compound; symmetry; method; remark; ΔE_mix vs. C2/m Y2NiSi2 and C2/m Y2NiGe2 [meV atom⁻¹]
monoclinic ordered Y2NiSi0.5Ge1.5; Cm, no. 8; r²SCAN; doubtful: it includes the strain energy of another functional's geometry; 6.722